DFT results

compound; space group; system; method; remark; highest zone-center phonon [cm⁻¹]
FeCu2Ga4; I4/mmm, #139; -1% biaxial strain parallel to (100); r2SCAN; without LO-TO splitting; 305
YTiZr; P3m1, #156; keeping the YScZr lattice; PBEsol; without LO-TO splitting; 183
BaMgSbF; P4/nmm, #129; -; PBEsol; without LO-TO splitting; 285
NiSbTe; P3m1; -; optB88-vdW; without LO-TO splitting; 216
LaMg2Zn2; C2/m, #12; -; MACE-MPA-0 (machine-learned potential); "doubtful: it relaxed to a cell whose proportions differ from the given one's by over 8%; without LO-TO splitting"; 238
Hf2TiN; P6_3/mmc, #194; -; r2SCAN; without LO-TO splitting; 487
Cs2KI3; P-3m1, #164; -; PET-MAD-S 1.6 (machine-learned potential); without LO-TO splitting; 111
Sc3Hf2AlRh6; Immm, #71; -2.4% biaxial strain parallel to (010); r2SCAN; without LO-TO splitting; 283
CuBaF3; Pm-3m, #221; -; PBEsol; without LO-TO splitting; 374
Ba2Ta2O7; Imma, #74; +3.6% shear, axes [001] and [010]; PBEsol; without LO-TO splitting; 857
γ′-Pt3Al; -; -2.4% biaxial strain parallel to (001); PBEsol; without LO-TO splitting; 244
V6AgNi; Pm-3, #200; -; PET-OMat-S (machine-learned potential); without LO-TO splitting; 297
Y2AlSi2; Immm, #71; -; r2SCAN; without LO-TO splitting; 364
SnSi4Ge2C; Pm, #6; +2% biaxial strain parallel to (001); PBEsol; without LO-TO splitting; 736
LaLu3N2Se2F2; Cm, #8; -0.5% biaxial strain parallel to (010); PBEsol; without LO-TO splitting; 591
NbRuCo2; P4/mmm, #123; -; PET-OMat-S (machine-learned potential); without LO-TO splitting; 230
RuSi2; P4/mmm; -; LDA; without LO-TO splitting; 570
Ag2CdPbO4; I-42m, #121; -; PBEsol; without LO-TO splitting; 481
Ga2Al2BN5; Imm2, #44; -; HSE06; without LO-TO splitting; 991
Mg3Nb2O8; C2/m; -1.5% uniaxial strain along [001]; PBEsol; without LO-TO splitting; 844
HfSi2GeS8; Cmm2, #35; -; r2SCAN; without LO-TO splitting; 441
V2W; I4/mmm, #139; keeping the Ta2W lattice; r2SCAN; without LO-TO splitting; 195
LiMgBi; R-3m, #166; -; r2SCAN; without LO-TO splitting; 295
MgScPt; Cmcm, #63; -; HSE06; without LO-TO splitting; 390
RuAl2; Fddd, #70; +1% biaxial strain parallel to (100); PBEsol; without LO-TO splitting; 461
Ca3CuAg2; P4/mmm; -; PBEsol; without LO-TO splitting; 184
Ba2NCl; R-3m, #166; -; PBEsol; without LO-TO splitting; 359
stannite Cu2CdGeTe4; -; uniaxial strain ε = -0.8% along [001]; PBEsol; without LO-TO splitting; 221
CaYAgTe3; Cmcm; -; PET-OMAD-S+D3(BJ) (machine-learned potential); without LO-TO splitting; 186
Ca2RhAuN; P4/mmm, #123; -; PET-OMat-S (machine-learned potential); without LO-TO splitting; 780
Cs2SeI4; I4/mmm, #139; +1.2% biaxial strain parallel to (001); r2SCAN; without LO-TO splitting; 137
MoPt3; I4/mmm, #139; -; HSE06; without LO-TO splitting; 188